DFT results

| formula | space group | method | result | measured |
|---|---|---|---|---|
| natrite (Na2CO3) | - | r2SCAN, of the electrons alone, at long wavelengths | refractive index n 1.508; n_max − n_min 0.145 | refractive index = 1.535 (powder) |
| hexagonal SnYbEuCl6 | #174 | r2SCAN+rVV10, calibrated | IS (119Sn) 4.42 mm/s | - |
| ScIr2Al | Fm-3m | r2SCAN | phonon-limited resistivity at 300 K along the most conductive direction (r2SCAN) 8.40 micro-ohm cm; resistivity ratio of the least conductive to the most conductive direction at the r2SCAN level 1; phonon contribution to the electrical resistivity at 77 K (Ziman formula) 1.15 micro-ohm cm; phonon-limited temperature coefficient of resistivity α (r2SCAN, 300 K) 0.39 % per K; Drude relaxation time at 300 K (r2SCAN) 232.5 fs; Drude plasma frequency calculated with r2SCAN 1.58 eV | - |
| cubic KI | #225 | r2SCAN+rVV10 | pressure dependence of the mean index of refraction d⟨n⟩/dP 31.30 10⁻³ per GPa; stress-optical constant C_max 8.36 per TPa; largest longitudinal-mode acousto-optic figure of merit 18.4 10⁻¹⁵ s³/kg; maximum Brillouin figure of merit n⁷p²/(ρv) 185.2 10⁻⁹ m² s/kg | - |
| triclinic MoTe3SeI | #2 | r2SCAN | electron effective mass 0.45 m_e | - |
| cubic AlTl3F6 | #225 | HSE06, of the electrons alone, at long wavelengths | n_max − n_min 0.000; refractive index n 1.700 | - |
| monoclinic ZrLi2O3 | #12 | r2SCAN+rVV10 | net magnetic moment μ 0.0 Bohr magnetons per atom | - |
| rhombohedral LiAsF6 | #148 | r2SCAN | εs 5 | - |
| rhombohedral Pb2K2O3 | #155 | an optimally tuned hybrid (PBE-based, with a spin-orbit correction) | theoretical difference between the minimum direct gap and the fundamental gap with the optimally tuned hybrid functional 0.04 eV | - |
| rhombohedral Rh3RuAs12 | #148 | r2SCAN | E_f -0.4 eV/atom | - |
| orthorhombic ZnLi2GeS4 | #31 | r2SCAN with independent particles and HSE06's gap | electronic contribution to the relative permittivity at the independent-particle level 4.67; Vd 19.6; spread of the absorption onset energy E_onset between polarisations 0.38 eV; abs. coeff. (589 nm) 0.00 per μm | - |
| orthorhombic PtNbSi | #62 | r2SCAN | α_sol (flat surface) 48 %; plasmonic quality factor −ε1/ε2 at 633 nm 0.00; reflectance at 633 nm 51 %; T_vis (daylight, 10 nm thick film) 21 % | - |